Computed values

Compound; Space group; Case; Method; ΔE_f of the defect at midgap under optimal growth conditions for its formation [eV]
Cu₃Be₂B₃Te₈; Pc, no. 7; hydrogen interstitial (Hᵢ); the study of a defect (r²SCAN+rVV10, against HSE06's band edges); 0.82
sphalerite (zinc monosulfide); -; antimony incorporated on the sulfur sublattice (Sb_S); the study of a defect (r²SCAN, against HSE06's band edges, with one trapped carrier's self-interaction removed); 1.70
vacancy-ordered double perovskite cesium hexaiodotitanate; -; hydrogen interstitial (Hᵢ); the study of a defect (r²SCAN, against HSE06's band edges); 1.33
Li₃Ga₇Ge₆N₁₆; P6₃, no. 173; carbon incorporated on the nitrogen sublattice (C_N); the study of a defect (r²SCAN, against HSE06's band edges, with one trapped carrier's self-interaction removed); 2.04
GaC₂H₆TeCl; P1, no. 1; zinc incorporated on the gallium sublattice (Zn_Ga); the study of a defect (r²SCAN+rVV10, against HSE06's band edges); 0.53
InGaO₃; Pnma, no. 62; tin incorporated on the indium sublattice (Sn_In); the study of a defect (r²SCAN, against HSE06's band edges); -1.41
LiCu₄Cd₁₀Ga₅S₂₀; I-4, no. 82; indium incorporated on the cadmium sublattice (In_Cd); the study of a defect (r²SCAN, against HSE06's band edges, with one trapped carrier's self-interaction removed); -0.04
TaAsO₄; Pna2₁, no. 33; zinc incorporated on the arsenic sublattice (Zn_As); the study of a defect (r²SCAN, against HSE06's band edges); 0.70
Mg₂BiI; I-42d, no. 122; hydrogen interstitial (Hᵢ); the study of a defect (r²SCAN+rVV10, against HSE06's band edges); 1.16
Al12C5S8; I-4; N on S's site; the study of a defect (r²SCAN+rVV10, against HSE06's band edges, with one trapped carrier's self-interaction removed); 2.36
Cd3Zn2TeSe4; Imm2; Na on Cd's site; the study of a defect (r²SCAN+rVV10, against HSE06's band edges, with one trapped carrier's self-interaction removed); 0.47
Sn₂TeI₂; R-3m, no. 166; hydrogen interstitial (Hᵢ); the study of a defect (r²SCAN+rVV10, against HSE06's band edges); 1.48